Simulation summary

ZnGaAlF6 in P312 / r²SCAN / 298 K rms displacement ⟨u_c²⟩^(1/2) of zinc atoms: 0.157 angstrom / Zn RMS displacement ⊥ c at 298 K: 0.107 angstrom / 298 K rms displacement ⟨u_c²⟩^(1/2) of gallium atoms: 0.220 angstrom / Ga RMS displacement ⊥ c at 298 K: 0.177 angstrom / 298 K rms displacement ⟨u_c²⟩^(1/2) of aluminum atoms: 0.139 angstrom / Al RMS displacement ⊥ c at 298 K: 0.104 angstrom
Sc5IrBi2 in Pnma, 193Ir Mössbauer spectrum / r²SCAN / QS(Ir): 2.40 mm/s / Ir-site Vzz: 13.6 ×10²¹ V/m² / EFG asymmetry parameter η at the Ir site: 0.96
double perovskite Ca2MgWO6, W antisite on the Mg site / r2SCAN with HSE06 band edges / transition level ε(-1/-2) measured from the VBM: 4.74 eV / transition level ε(-1/-2) measured down from the CBM: 0.11 eV
tetragonal Hf2AuIn in P4/mmm, #123 / r²SCAN / Au-site Vzz: -22.5 ×10²¹ V/m² / EFG asymmetry parameter η at the Au site: 0.00